Calculated properties

Ca2ZrO3 [P63/mmc, no. 194] by r²SCAN => magnetic moment 0.0 μB/atom
Mn3ReO8(01-11) surface [P-3m1, no. 164] by r²SCAN => surface energy 0.8 J/m2
Nb3NiSi2 [P21/m] by r²SCAN => volume 15 Å³/atom
LiV2Mn6Ru16Al6Si [Fm-3m, no. 225] by r²SCAN => density 8.96 g/cm³, energy above competing phases 22 meV/atom, cohesive energy 5.40 eV/atom, states at Fermi level 0.20 per eV per atom